## Bi₂O₂Sr₂Te₃ in No. 12
DFT-HSE06 results
average distance between each Bi atom and its closest neighbour: 2.109 Å